Computed values

When the (001) surface of MgTiZn (P4/nmm) (10.3 Å film) is calculated with r2SCAN, the nearest-neighbor distance averaged over all atoms is 2.772 Å, the distance between the top and bottom atomic planes of the slab is 8.205 Å and the shortest nearest-neighbor distance is 2.755 Å. We ran PBEsol on the (110) surface of Zr5Zn4Ga (P4/mmm) (6.5 Å film) and found that its nearest-neighbor distance averaged over all atoms is 2.836 Å, its distance between the top and bottom atomic planes of the slab is 4.558 Å and its shortest nearest-neighbor distance is 2.812 Å. When the (100) surface of Sc3As2Se (Immm) (7.6 Å film) is calculated with r2SCAN, the nearest-neighbor distance averaged over all atoms is 2.643 Å, the distance between the top and bottom atomic planes of the slab is 6.115 Å and the shortest nearest-neighbor distance is 2.560 Å. We ran r2SCAN on the rhombohedral AlSr(11-20) surface (R-3m) (8.9 Å slab) and found that its nearest-neighbor distance averaged over all atoms is 2.980 Å, its distance between the top and bottom atomic planes of the slab is 6.891 Å and its shortest nearest-neighbor distance is 2.552 Å. When the (10-10) surface of beta-SrCN2 (R-3m) (3.4 Å film) is calculated with HSE06, the nearest-neighbor distance averaged over all atoms is 1.504 Å, the distance between the top and bottom atomic planes of the slab is 3.109 Å and the shortest nearest-neighbor distance is 1.217 Å. We ran HSE06 on the orthorhombic SnHfS3Se(110) surface (Imm2) (10.4 Å slab) and found that its nearest-neighbor distance averaged over all atoms is 2.471 Å, its distance between the top and bottom atomic planes of the slab is 8.859 Å and its shortest nearest-neighbor distance is 2.401 Å. When the orthorhombic NbTi5(010) surface (Amm2) (9.8 Å slab) is calculated with r2SCAN, the nearest-neighbor distance averaged over all atoms is 2.702 Å, the distance between the top and bottom atomic planes of the slab is 8.078 Å and the shortest nearest-neighbor distance is 2.555 Å. When the (110) surface of CsK2Sb (Fm-3m) (9.1 Å film) is calculated with HSE06, the nearest-neighbor distance averaged over all atoms is 3.619 Å, the distance between the top and bottom atomic planes of the slab is 6.789 Å and the shortest nearest-neighbor distance is 3.562 Å. When a slab cut parallel to the (110) plane of PdPtFe3Mn (slab thickness of about 8 Å, indexed in the ordered cell, Mn atoms nearest the surface replaced with Ti) is calculated with PBEsol (remark: doubtful), the nearest-neighbor distance averaged over all atoms is 2.484 Å, the distance between the outermost atomic planes is 6.776 Å and the first-neighbor distance from a substitutional site to the film's host atoms is 2.532 Å. When the (101) surface of Ta4PtNi (P4/mcc) (7.8 Å film) is calculated with r2SCAN, the nearest-neighbor distance averaged over all atoms is 2.546 Å, the distance between the top and bottom atomic planes of the slab is 6.321 Å and the shortest nearest-neighbor distance is 2.410 Å. When a sheet of VSn2S2Se4 (Cm) (2 layers) is calculated with rVV10, the nearest-neighbor distance averaged over all atoms is 2.562 Å, the distance between the outermost atomic planes is 9.571 Å and the average layer-to-layer distance is 5.938 Å. We ran r2SCAN on the hexagonal NiLaSb(11-20) surface (P63/mmc) (8.7 Å slab) and found that its nearest-neighbor distance averaged over all atoms is 2.654 Å, its distance between the top and bottom atomic planes of the slab is 7.131 Å and its shortest nearest-neighbor distance is 2.495 Å. We ran HSE06 on the (100) surface of Cd3Zn2Te5 (I-4m2) (6.7 Å film) and found that its nearest-neighbor distance averaged over all atoms is 2.703 Å, its distance between the top and bottom atomic planes of the slab is 4.980 Å and its shortest nearest-neighbor distance is 2.619 Å. We ran r2SCAN on the rhombohedral Cu4Pt3(11-20) surface (R3m) (4.0 Å slab) and found that its nearest-neighbor distance averaged over all atoms is 2.510 Å, its distance between the top and bottom atomic planes of the slab is 2.627 Å and its shortest nearest-neighbor distance is 2.343 Å. When the (101) surface of VMo2B2 (P4/mbm) (8.2 Å film) is calculated with r2SCAN, the nearest-neighbor distance averaged over all atoms is 2.094 Å, the distance between the top and bottom atomic planes of the slab is 7.460 Å and the shortest nearest-neighbor distance is 1.775 Å. We ran PBEsol on a slab cut parallel to the (100) plane of CuPd2Hf (thickness ≈ 8 Å, indexed as {110} in the underlying tetragonal cell, Au substituted for the outermost Cu) and found that its nearest-neighbor distance averaged over all atoms is 2.710 Å, its distance between the outermost atomic planes is 6.237 Å and its first-neighbor distance from a substitutional site to the film's host atoms is 2.827 Å. When the monoclinic BiRuPb2O6(001) surface (P21/c) (16.6 Å slab) is calculated with HSE06 (remark: not the ground state), the nearest-neighbor distance averaged over all atoms is 2.050 Å, the distance between the top and bottom atomic planes of the slab is 16.10 Å and the shortest nearest-neighbor distance is 1.777 Å. When the orthorhombic InSnAuSe3(010) surface (Cmcm) (13.9 Å slab) is calculated with HSE06, the nearest-neighbor distance averaged over all atoms is 2.589 Å, the distance between the top and bottom atomic planes of the slab is 12.73 Å and the shortest nearest-neighbor distance is 2.422 Å. We ran PBEsol on a slab cut parallel to the (10-10) plane of Al5CuY3 (slab thickness of about 12 Å, indexed in the ordered cell, Y atoms nearest the surface replaced with Tb) and found that its nearest-neighbor distance averaged over all atoms is 2.736 Å, its distance between the outermost atomic planes is 10.84 Å and its first-neighbor distance from a substitutional site to the film's host atoms is 2.791 Å. We ran r2SCAN on the tetragonal Au2Ba(110) surface (I41/amd) (6.3 Å slab) and found that its nearest-neighbor distance averaged over all atoms is 2.921 Å, its distance between the top and bottom atomic planes of the slab is 4.342 Å and its shortest nearest-neighbor distance is 2.734 Å. We ran r2SCAN on the tetragonal Ta2HfN(100) surface (P4/nmm) (4.9 Å slab) and found that its nearest-neighbor distance averaged over all atoms is 2.237 Å, its distance between the top and bottom atomic planes of the slab is 3.124 Å and its shortest nearest-neighbor distance is 1.976 Å. When the (001) surface of Pt2Cu5 (C2/c) (6.8 Å film) is calculated with r2SCAN, the nearest-neighbor distance averaged over all atoms is 2.504 Å, the distance between the top and bottom atomic planes of the slab is 6.002 Å and the shortest nearest-neighbor distance is 2.485 Å. When the (010) surface of LiLa2ReO6 (P21/c) (8.5 Å film) is calculated with r2SCAN, the nearest-neighbor distance averaged over all atoms is 1.998 Å, the distance between the top and bottom atomic planes of the slab is 7.846 Å and the shortest nearest-neighbor distance is 1.772 Å. We ran r2SCAN on the orthorhombic Cu2TlKCl4(010) surface (I222) (18.4 Å slab) and found that its nearest-neighbor distance averaged over all atoms is 2.381 Å, its distance between the top and bottom atomic planes of the slab is 17.87 Å and its shortest nearest-neighbor distance is 2.112 Å. We ran r2SCAN on the (100) surface of HfPdCu (I4mm) (8.4 Å film) and found that its nearest-neighbor distance averaged over all atoms is 2.670 Å, its distance between the top and bottom atomic planes of the slab is 6.616 Å and its shortest nearest-neighbor distance is 2.628 Å. We ran HSE06 on the monoclinic V2HfO6(110) surface (C2/m) (9.7 Å slab) and found that its nearest-neighbor distance averaged over all atoms is 1.804 Å, its distance between the top and bottom atomic planes of the slab is 8.929 Å and its shortest nearest-neighbor distance is 1.666 Å. When a slab cut parallel to the (110) plane of Ru2TiSi (thickness ~15 Å, Ge replacing the outermost Si atoms) is calculated with PBEsol, the nearest-neighbor distance averaged over all atoms is 2.536 Å, the distance between the outermost atomic planes is 12.87 Å and the first-neighbor distance from a substitutional site to the film's host atoms is 2.560 Å. We ran HSE06 on the trigonal TlCsTe(11-20) surface (P3m1) (9.9 Å slab) and found that its nearest-neighbor distance averaged over all atoms is 3.314 Å, its distance between the top and bottom atomic planes of the slab is 8.006 Å and its shortest nearest-neighbor distance is 3.043 Å. We ran HSE06 on the CsCl-type KF(110) surface (9.0 Å slab) and found that its nearest-neighbor distance averaged over all atoms is 2.750 Å, its distance between the top and bottom atomic planes of the slab is 6.791 Å and its shortest nearest-neighbor distance is 2.744 Å. We ran r2SCAN on the cubic Al2Y6C(111) surface (Fm-3m) (11.1 Å slab) and found that its nearest-neighbor distance averaged over all atoms is 2.605 Å, its distance between the top and bottom atomic planes of the slab is 8.551 Å and its shortest nearest-neighbor distance is 2.365 Å. We ran HSE06 on the (100) surface of RbLiCl2 (P4/nmm) (11.8 Å film) and found that its nearest-neighbor distance averaged over all atoms is 2.589 Å, its distance between the top and bottom atomic planes of the slab is 9.938 Å and its shortest nearest-neighbor distance is 2.275 Å. When the rhombohedral SnMgF6(11-20) surface (R-3) (10.6 Å slab) is calculated with HSE06, the nearest-neighbor distance averaged over all atoms is 1.948 Å, the distance between the top and bottom atomic planes of the slab is 10.44 Å and the shortest nearest-neighbor distance is 1.891 Å.